{"compound": "a free-standing (010) film of 6 cation layers cut from polar orthorhombic (Pca21) Hf0.5Zr0.5O2", "system": "polar axis c, Hf and Zr in alternate planes, with 2 H2O taken up on each face per 27 Å² cell", "method": "HSE06 on r2SCAN+rVV10 geometries", "remark": "not checked against measurements; sensitive to the arrangement of H; the k-mesh can miss a band edge", "electron affinity E_vac − E_C (bulk E_C, avg. of both faces) [eV]": 2.09}
{"compound": "vacuum-separated HfO₂ (110) slab containing 8 cation planes and constructed from the non-centrosymmetric orthorhombic structure (space group Pca2_1)", "system": "c-axis polarization, 1 HCl added to each side of the slab, in-plane cell area 36 Å²", "method": "r2SCAN+rVV10", "remark": "not checked against measurements; sensitive to the arrangement of H; the k-mesh can miss a band edge", "electron affinity E_vac − E_C (bulk E_C, avg. of both faces) [eV]": 3.09}
{"compound": "freestanding (100)-oriented brookite (Pbca) TiO₂ film 3 cation layers thick", "system": "indices in the a, b, c = 9.2, 5.4, 5.1 Å setting, adsorbate-free", "method": "one-shot HSE06 on r2SCAN+rVV10 orbitals and geometries", "remark": "not checked against measurements; one-shot gaps come out too wide in this compound; the k-mesh can miss a band edge", "depth of the bulk conduction band minimum below the higher of the two surface vacuum levels [eV]": 4.66, "bulk-based EA of the surface with the lower E_vac [eV]": 4.48}
{"compound": "unsupported 6-cation-layer ZrO₂ (010) slab cleaved from the monoclinic P21/c phase", "system": "1 O_ads (peroxide)/27 Å² on each face", "method": "r2SCAN+rVV10", "remark": "not checked against measurements; the k-mesh can miss a band edge", "electron affinity E_vac − E_C (bulk E_C, avg. of both faces) [eV]": 3.95}
{"compound": "a free-standing (0001) film of 4 cation layers cut from layered hexagonal (P63/mmc) GaN", "system": "indexed on a 3.3 × 3.3 × 4.7 Å cell, bare", "method": "HSE06 on r2SCAN+rVV10 geometries", "remark": "not checked against measurements; the k-mesh can miss a band edge", "depth of the bulk conduction band minimum below the higher of the two surface vacuum levels [eV]": 2.65, "bulk-based EA of the surface with the lower E_vac [eV]": 2.62}
{"compound": "freestanding (100) film of cubic-phase CeO₂ (fluorite, space group Fm-3m) with a thickness of 8 cation layers", "system": "nothing adsorbed on either face", "method": "HSE06 on r2SCAN+rVV10 geometries", "remark": "not checked against measurements; the k-mesh can miss a band edge", "electron affinity E_vac − E_C (bulk E_C, avg. of both faces) [eV]": 4.79}
{"compound": "a free-standing (001) film of 6 cation layers cut from β (C2/m) Ga2O3", "system": "indexed on a 12.2 × 3.0 × 5.8 Å cell, 2×1 cell, with 2 × (O replaced by 2 F) on each face per 37 Å² cell", "method": "one-shot HSE06 on r2SCAN+rVV10 orbitals and geometries", "remark": "not checked against measurements; the k-mesh can miss a band edge", "electron affinity E_vac − E_C (bulk E_C, avg. of both faces) [eV]": 6.99}